Simulation summary

| formula | space group | experiment | method | result |
|---|---|---|---|---|
| BaNbVO6 | Pc | - | r2SCAN | high-frequency dielectric constant 4.89; lowest optical phonon frequency ω_opt(Γ) 55 cm^-1; max. Gamma-point phonon frequency (incl. LO/TO splitting) 962 cm^-1; average polar-mode frequency ⟨ω⟩ 90 cm^-1 |
| H2B2P2O7 | C2, No. 5 | - | r2SCAN | calculated bandgap 6.89 eV |
| Rb2Sn2O3 (rubidium tin oxide) | R-3m, No. 166 | - | an optimally tuned hybrid with spin-orbit coupling | calculated bandgap 2.32 eV |
| shandite-type Rh3Pb2S2 | - | density = 9.85 g/cm³ (rhodplumsite) | r2SCAN | ρ 9.82 g/cc; energy relative to competing phases -57 meV atom⁻¹; cohesive energy 4.45 eV per atom; D(E_F) 0.50 per eV per atom |
| Ga2(CN2)3 | R-3c, No. 167 | - | r2SCAN | ρ 3.43 g/cc; energy relative to competing phases 171 meV atom⁻¹; cohesive energy 5.26 eV per atom |
| anatase TiO2 | I4_1/amd, No. 141 | formation enthalpy = -939.7 kJ/mol, or -3.246 eV/atom (anatase, 298 K) | r2SCAN | ΔH_f -3.34 eV per atom |
| Na2Ca5O5 (sodium calcium oxide) | I4/mmm, No. 139 | - | r2SCAN | ΔH_f -2.59 eV per atom |
| AgPb2HgO6 (silver lead mercury oxide) | Cmmm, No. 65 | - | r2SCAN | maximum local moment m_max 0.21 μB; saturation magnetization 0.00 T; absolute value of the spin polarization at E_F 0.0 %; ferromagnetic stabilization energy relative to the lowest competing magnetic order -4.7 meV per magnetic atom |
| CsIn2As2 (cesium indium arsenide) | I4/mmm, No. 139 | - | r2SCAN+rVV10 | ΔH_f -0.44 eV per atom |
| K3As | P63/mmc | density = 2.14 g/cm³ | vdW-DF-cx | ρ 2.17 g/cc; energy relative to competing phases -73 meV atom⁻¹ |
| β′-MoO3 | P2_1/c, No. 14 | MoO3 (Pnma): refractive index = 2.3 | r2SCAN, of the electrons alone, at long wavelengths | optical birefringence 0.204; refractive index 2.367 |
| Hg-In compound HgIn | P-3m1, No. 164 | - | r2SCAN+rVV10 | ρ 10.36 g/cc; cohesive energy 1.69 eV per atom; D(E_F) 0.39 per eV per atom |
| CsGaTe2 (cesium gallium telluride) | I-4m2, No. 119 | - | HSE06 | calculated minimum direct energy gap 1.32 eV |
| SbOF | P4_1, No. 76 | - | r2SCAN+rVV10 | calculated minimum direct energy gap 4.12 eV |
| Zr2CO | R-3m, No. 166 | - | PBEsol | phonon-limited resistivity along the most conductive direction at 300 K 11.92 μΩ cm; ratio of the resistivity along the least conductive direction to that along the most conductive 2.67; ρ(300 K) for 8 nm × 8 nm wire 22.4 μΩ cm |
| MgAg8Sb (magnesium silver antimonide) | P4/m, No. 83 | - | r2SCAN | width of the photon-energy interval showing hyperbolic behaviour 0.00 eV; C* (CIE L*C*h) 5; CIELAB L* 89; a* (CIE 1976 L*a*b*) -1; CIE 1976 colour parameter b* 5; smallest eigenvalue of the plasma frequency tensor 5.55 eV |